Computed values

Task: estimate the DFT (PBEsol) result for the (11-20) surface of Cd2HgSSe2 in P3m1 (8.5 Å film).
Answer: calculated minimum direct band gap 1.119 eV